{"formula": "2H-WSe2", "case": "+4.5% shear deformation between [11-20] and [0001]", "xc": "PET-OMAD-S+D3(BJ) (machine-learned potential)", "lowest optical phonon at the zone centre (negative if imaginary) [cm⁻¹]": 23.59}